Computed values

compound & space group & case & functional & result \\
\hline
hexagonal Pt2Si3 & P63/mmc, #194 & - & DFT (PBEsol) & density of states within about 0.4 eV of the Fermi energy 0.267 states/eV per atom \\
(100)-oriented tetragonal Rh2CoSb surface & - & 3.9 Å film & PBEsol+SOC & workfunction 4.63 eV \\
tetragonal NaTl2MnCl6 & I4/m, #87 & neutral vacancy on the chlorine sublattice (next to 1 Mn), 30-atom cell, from the pure elements & r2SCAN+rVV10 & defect formation enthalpy ΔHf 1.45 eV \\
(110)-oriented cubic CaYPt2 surface & Fm-3m, #225 & 12.1 Å film & HSEsol & workfunction 3.08 eV \\